formula; space group; case; theory; total magnetic moment per atom [μB per atom]
tetragonal YFe2Sn2; I4/mmm, no. 139; -; r2SCAN+SOC; 1.11
orthorhombic CoRh; Pnma, no. 62; -; r2SCAN+rVV10; 1.46
cubic ZrCo3; Pm-3m, no. 221; fixed ZrIr3 cell; AM05; 0.68
tetragonal CoNiCu3Al5; P4mm, no. 99; -; rev-vdW-DF2; 0.06
tetragonal Fe4PdPtB4; P4/m, no. 83; spin-polarized, FM; PBEsol+SOC; 0.74
monoclinic Ni2Cu3Au3; P2/m, no. 10; -; vdW-DF-cx; 0.05
tetragonal Fe3Pt2; I4/mmm, no. 139; fixed Fe3Co2 cell; WC; 1.33
tetragonal Hf2Pt2Co2ZnGa; P-4m2, no. 115; -; r2SCAN; 0.38